{"compound": "amorphous In-Zn oxide (In:Zn = 5:1)", "system": "11 O atoms (those within 4 Å of the defect) at interstitial H (charge -1; as H on metal; nearest metals In at 2.0 Å, In at 2.0 Å, In at 2.7 Å, In at 3.1 Å and In at 3.2 Å)", "method": "DFT (r2SCAN)", "remark": "not checked against measurements; a learned potential made the glass; usually not the lowest form at this charge; includes a lasting rearrangement of the glass; without the cell's charged background, about 0.2 eV higher per unit of positive charge", "mean O 1s ΔBE (initial state, same atoms, defective minus defect-free) [eV]": 0.01}
{"compound": "inward diffusion of F at the Si-terminated tetragonal MoSi2(112) surface", "system": "1.2 F atoms/nm², from its most stable site on the surface to that up to 2.15 Å deep", "method": "r²SCAN+rVV10 on rescaled rev-vdW-DF2 geometries", "remark": "not checked against measurements; the saddle leads to a state with a displaced host atom", "overall barrier height excluding zero-point energy [eV]": 5.18}
{"compound": "interstitial B at the Σ5 (310)[001] symmetric tilt grain boundary in bcc Mo", "system": "0.31 nm² of boundary per B atom, tensile test along the boundary normal at T = 0 K, in-plane lattice constants held fixed, 52-site bicrystal, shortest in-plane dimension 5.2 Å, boundary separation 13 Å", "method": "RPBE", "remark": "not checked against measurements; usually a few % past an instability", "σ_ideal (peak normal tensile stress) [GPa]": 28.6}
{"compound": "NH-terminated TiN(111) (1 ML of NH on the sites of the next N layer)", "method": "RPBE ΔSCF on r²SCAN+rVV10 geometries", "remark": "its lab check passed, but had no case like this; an idealized termination; its calibration, in a metal, may not carry over", "Fermi-referenced Ti 2p3/2 binding energy of the interior line in the bulk, calibrated using one measured line [eV]": 454.75}
{"compound": "(101) surface of α-cristobalite SiO2 with a single-silanol density of 4.9 nm⁻²", "system": "surface O atom (bonded to H and Si, and to Hf of the adsorbate; level with the adsorbate-free surface's top heavy atom) beside the adsorbed product of the step Hf-O-H* + HfCl4 → Hf-O-HfCl3* + HCl (earlier: HfCl4 binds at O-H and loses Cl as HCl, then H2O replaces the grafted group's Cl with OH, releasing HCl (three times)), θ = 0.61 nm⁻²", "method": "HSE06 ΔSCF on r²SCAN+rVV10 geometries", "remark": "its lab check passed, but had no case like this; the product may have lower forms", "O 1s binding energy (referenced to the vacuum level of the adsorbate-free surface, calibrated to one measured line) [eV]": 539.86, "O 1s binding energy shift relative to the substrate peak [eV]": 1.91}
{"compound": "vapor-phase oxidative addition reaction between Ir(acac)(CO) and HCl yielding IrH(acac)Cl(CO)", "system": "acac: acetylacetonate", "method": "ωB97X-D3(BJ)", "internuclear distance R(Cl-H) of the ruptured bond in the reaction product [angstrom]": 2.86, "Mayer bond index for the cleaved Cl-H bond in the product": 0.02, "interatomic distance R(Ir-Cl) of the newly created bond in the product [angstrom]": 2.30, "Mayer bond order (MBO) of the newly formed Ir–Cl bond in the product": 0.88, "interatomic distance R(Ir-H) of the newly created bond in the product [angstrom]": 1.53, "Mayer bond order (MBO) of the newly formed Ir–H bond in the product": 0.97}
{"compound": "CH4 on CH3C/Ir(111) at a precoverage of 5.8 CH3C/nm²", "system": "supercell area of 1.03 nm²", "method": "rev-vdW-DF2", "q_ads (Bader) [e]": -0.02, "Δφ on adsorption [eV]": 0.03, "top harmonic vibrational frequency of the adsorbed species [cm^-1]": 3047}
{"compound": "a-InGaZnO4 with interstitial O", "system": "at a site where it rests at charge 0 as a peroxide ion, with O bonded to Ga at 1.85 Å, In at 2.28 Å, In at 2.29 Å, and O bonded to Zn at 1.96 Å, In at 2.22 Å", "method": "DFT (r2SCAN)", "remark": "a learned potential made the glass; not checked against measurements, and a related check on crystals missed; one site in one model", "(2−/0) transition level above the valence band [eV]": 0.54}